Simulation summary

At the rev-vdW-DF2 level, atomic sulfur occupying a subsurface interstice of silicon/titanium-terminated Ti₅Si₃(0001) (2.1 sulfur atoms per nm², in the most stable of the sites lying 2.15 to 4.3 Å under the surface) shows a lowest of the three S normal-mode frequencies in a rigid host of 368 cm⁻¹, a second lowest of the three S normal-mode frequencies in a rigid host of 369 cm⁻¹ and a highest of the three vibrational frequencies of S (host atoms fixed) of 372 cm⁻¹.
At the harmonic transition-state theory on rev-vdW-DF2 level, the reaction Ni(iPr-dad)* → Ni(CH3CH(CH3)NCHCHNC(CH3)CH3)* + H* on Ni/Si-terminated NiSi(010) (axes b < a < c) (iPr-dad: 1,4-diisopropyl-1,4-diazabutadiene) (remark: this method missed its lab check on barriers; the surface itself rearranges) shows a log₁₀ of the forward rate constant k_f (s⁻¹) at 200 °C of 7.0, a log₁₀ of the forward rate constant k_f (s⁻¹) at 300 °C of 7.9 and a log₁₀ of the forward rate constant k_f (s⁻¹) at 400 °C of 8.6.
At the HSE06 on r2SCAN+rVV10 geometries level, 12.5 cat% La-doped polar orthorhombic HfO₂ (Pca21) with charge-compensating vacancies on 3.12% of the oxygen sites and dopants sequentially filling neighboring cation layers perpendicular to the c axis (σ = 0, Hf₂₈La₄O₆₂ cell, uniform +P → tetragonal → −P switching) (remark: the polar phase is strongly distorted; the tetragonal structure is no minimum here, so the path may pass by others) shows a computed band gap E_g (at the transition state) of 4.71 eV.
At the rev-vdW-DF2 level, the reaction HCN* → CH* + N* on Si-terminated tetragonal WSi2(112) precovered with 14.5 Si per nm² (1.24 nm² cell) (remark: this method missed its lab check on clean surfaces' barriers; an adsorbed state may be short-lived; the surface itself rearranges; the search may have missed a lower arrangement of the layer) shows a barrier height from the adsorbed reactant to the transition state of 0.27 eV.
At the LAK ΔSCF on r2SCAN geometries level, an O atom (of a hydroxyl; neighbours Zn at 2.04 Å (which has 4 O), Ga at 2.13 Å (6 O), In at 2.47 Å (5 O); H at 0.971 Å; 0.97 Å from the defect) at interstitial H (charge -1; as a hydroxyl; nearest metals Zn at 2.4 Å, Ga at 2.4 Å, In at 2.7 Å, Zn at 2.8 Å and Zn at 2.8 Å) in a-InGaZnO (In:Ga:Zn = 1:3:2) (remark: a learned potential made the glass; metals trap two of the electrons, and in HSE06 such forms are almost never as stable as charge +1; without the cell's charged background, about 0.2 eV higher per unit of positive charge) shows an O 1s core-level binding energy shift relative to the O average in the defect-free film of 1.26 eV.
At the r2SCAN ΔSCF on HSE06 geometries level, an O atom (bonded to 2 Si at 1.59 to 1.62 Å with an angle of 143°; 3.4 Å from the defect's centre; 1.0 Å into the amorphous SiO2 from the interface) at interstitial H (charge +1; 2.3 Å into the amorphous SiO2 from the interface) in a stack of non-crystalline Al₂O₃ layer over a non-crystalline SiO₂ underlayer (remark: atoms' shifts narrowly missed their lab check; one small model of the interface; includes a wider rearrangement of the stack; includes this model's interface dipole) shows an O 1s chemical shift from the average binding energy in the bulk-like region of the amorphous Al₂O₃ in the absence of the defect of 1.03 eV.
According to RPBE on r2SCAN geometries, rhodium incorporated on the molybdenum sublattice (RhMo) in molybdenum disilicide in I4/mmm (remark: not checked against measurements; may not be converged with the cell's size) has a Rh impurity formation energy, referenced to bulk Rh and bulk Mo of 1.01 eV.
According to r2SCAN on r2SCAN+rVV10 geometries, the 6-cation-layer free-standing (0001) slab of hexagonal wurtzite GaN (P63mc) (2×2 slab, positive and negative faces covered with NH₂⁻ and H⁺, respectively, at 2 per 35 Å² each) (remark: not checked against measurements; unsure, as the film's gap is nearly or fully closed in r2SCAN+rVV10; sensitive to the arrangement of H) has an E_vac at the face with positive polarisation charge referenced to E_vac at the face with negative polarisation charge of -3.42 eV.
At the DD-r2SCAN level, the indium–hydrogen complex (In_Hf–Hᵢ) in monoclinic hafnium dioxide (total magnetic moment 1 μB for q = -1 and 0 μB for q = -2, metastable configuration at q = -2) (remark: one charge is never the lowest (negative U); the pair isn't bound at some charges) shows a generalised configuration coordinate offset ΔQ between the -1 and -2 charge states of 2.32 amu^½ Å and a maximum displacement of any atom between the q = -1 and q = -2 geometries of 0.12 Å.
At the r2SCAN+rVV10 level, C on Ge's site in Ge4SeS3 in P-1 (an ordered alloy, on the 2i site with 2 S + 1 Se neighbours at a mean 2.47 Å) shows a N_unpaired (q = +2) of 0.0, a N_unpaired (q = +1) of 1, a N_unpaired (q = 0) of 0.0, a N_unpaired (q = -1) of 1, a N_unpaired (q = -2) of 0.0 and a local magnetic moment on the C atom in charge state +1, within its PAW sphere of 0.33 μ_B.
At the B3LYP-D4/C-PCM level, the second transition state in the aqueous cleavage of the Si-B bond of SiF3-BH3⁻ (a cluster model of boron-doped silicon) by OH⁻ (3 further explicit waters, etchant at 1 mol/L, associative path; at this point: H transfer) (remark: continuum solvation is poor at so high a charge) shows a length of the Si–B bond to the leaving group of 2.052 Å and a magnitude of the unstable-mode frequency of 1393 cm⁻¹.
At the r²SCAN level, Pt interstitial in a-W₃₉Si₂₃N₃₈ (initial guess: largest voids, structure relaxed, mean across sites) (remark: a learned potential made the glass) shows a net atomic charge of Pt at its resting site from Bader analysis of -0.76 e, a Bader volume of Pt at rest of 21.1 Å³, an atomic magnetic moment of Pt at a local energy minimum of 0 μ_B and a nearest-neighbor distance of Pt in the relaxed structure of 2.17 Å.